According to r²SCAN+rVV10//rev-vdW-DF2, the elementary step RhCl(PF3)2* → Rh(PF3)2* + Cl* on the Si-terminated (011) surface of MnP-type RhSi (axes b < a < c) (remark: the same calculation in rev-vdW-DF2 missed its lab check; the barrier may be too low, as DFT didn't follow the whole path; it probably has a faster way to split) has a forward activation barrier from the adsorbed reactant of 0.68 eV and a transition-state energy referenced to the vapor-phase reactant of -3.44 eV.